Y4Sb3O in P4/nmm, (111) slab
functional: r²SCAN
surface energy: 0.75 J m⁻²